Calculated properties

With r2SCAN meta-GGA, we obtain for the Ir₈Rh(100) surface [No. 139] (16.2 Å film) a density of states within about 0.2 eV of the Fermi level of 1.150 states/eV per atom. With MEAM (force field), we obtain for the PtNi₃(010) surface [No. 12] (3.9 Å film) a surface energy of 1.86 J/m². Calculations on the CaZn₂Al₂(110) surface [No. 129] (4.1 Å film) with r²SCAN+D3(BJ) yield a surface energy of 1.23 J/m². With r2SCAN meta-GGA, we obtain for the Ca₃YZr₂N₆(010) surface [No. 12] (10.0 Å film) a work function of 3.89 eV. Calculations on the KLiS(11-20) surface [No. 194] (4.2 Å film) with HSE06 hybrid DFT yield a calculated smallest direct gap of 2.931 eV. Calculations on Fe-site Mn in Zr₃FeSi₃ [No. 12] (1 in 6) with r2SCAN meta-GGA yield a substitution energy of 0.17 eV. Calculations on cubic BaFeO3 [Pm-3m] with HSE12s yield a largest spin moment on one atom of 3.982 μB. With r2SCAN meta-GGA, we obtain for C-site As in monoclinic Ag₂CO₃ (25% As) a lattice constant a of 3.155 Å, a lattice constant b of 10.13 Å, a lattice constant c of 4.918 Å, a mean distance from the doped site to its 3 nearest neighbours of 1.680 Å and a change in volume per atom of 4.655 %. Calculations on Bi-site Ta in trirutile-type MgBi₂O₆ (1 in 8) with WC yield a calculated gap between filled and empty levels of 0.000 eV. Calculations on Sc2Pd2Ge [C2/c] with vdW-DF3-opt1 yield a density of states within about 0.4 eV of the Fermi level of 0.574 states/eV per atom. With r2SCAN meta-GGA, we obtain for AuCu2In4 [C2/m] a shortest distance between two atoms of 2.608 Å. With SCAN+rVV10, we obtain for Li substituting for As in Cu3AsS4 [P-43m] (1 in 8) (remark: doubtful: it includes the strain energy of another functional's geometry) a substitution energy of -0.97 eV. With DFT (PBEsol), we obtain for a neutral B vacancy (10-fold site) in Co4B3 [C2/c] (42-atom cell) a density of states within about 0.4 eV of the Fermi level of 1.040 states/eV per atom, a spin polarisation near the Fermi level of -31.21 %, a net spin moment of the cell of 9.624 μB and a largest spin moment on one atom of 0.902 μB. Calculations on the Pd₂Ni₃GeSi₃(010) surface [No. 38] (21.5 Å film) with HSEsol yield a calculated band gap of 0.00 eV. With HSE06 hybrid DFT, we obtain for Fe₃Co₂Pd [No. 123] a calculated band gap of 0.00 eV. Calculations on the ordered PbS₀.₇₅Se₀.₂₅(100) surface [No. 11] (7.9 Å film) with MS2 yield a calculated smallest direct gap of 1.378 eV. With PET-OMat-S+D3(BJ) (machine-learned potential), we obtain for ordered P₂Se₀.₅S₂.₅ [No. 1] a shear modulus (Hill average) of 13.35 GPa, a Young's modulus (Hill average) of 32.02 GPa, a highest zone-centre vibration of the computed cell of 491.1 cm⁻¹, an energy of mixing from P2S3 and P2Se3 in the P21/c structure of 2.040 meV/atom and a Poisson's ratio (Hill average) of 0.199. With r2SCAN meta-GGA, we obtain for Ti₂TaAl₉ [No. 2] a lattice constant a of 5.063 Å, a lattice constant b of 5.408 Å and a lattice constant c of 7.407 Å. With HISS, we obtain for the (010) surface of TiCu3O4 [Cm] (4.4 Å film) a calculated band gap of 0.00 eV. Experimentally, bulk TiCu3O4 (phase not stated) has an optical gap of 2.15 eV ((Ahν)^1/2 plot, UV-Vis DRS Tauc plot). With DFT (PBEsol), we obtain for a neutral missing Pt atom (next to 3 In and 3 Pt) in Ba₂Pt₄InSn [No. 164] (32-atom cell) a density of states within about 0.4 eV of the Fermi level of 0.458 states/eV per atom. Calculations on the YH₂Cl(11-20) surface [No. 191] (15.2 Å film) with PET-MAD-S 1.6 (machine-learned potential) yield a surface energy of 0.52 J/m². Calculations on Hf-site Lu in NaBiHf₂O₆ [No. 12] (1 in 6) with r²SCAN+D3(BJ) (remark: doubtful: it includes the strain energy of another functional's geometry) yield a substitution energy of 1.69 eV. With DFT (PBEsol), we obtain for Au substituting for Pd (site 1 of 2) in Hf5Pd3 [P4/mmm] (1 in 12) a substitution energy of 0.33 eV. Calculations on Ti-site As (site 2 of 2) in Ni3Ti-type TiPd₃ (1 in 12) with r2SCAN meta-GGA yield a substitution energy of 1.90 eV.